compound	space group	method	remark	theoretical minimum direct energy gap [eV]	theoretical E_g^SOC [eV]	measured
CsDyZnTe3	No. 63	HSE06	4f levels left out	2.13	1.90	band gap = 2.12 eV (orthorhombic, approximate)
NdSbO4	No. 14	HSE06	4f levels left out	4.15	4.11	-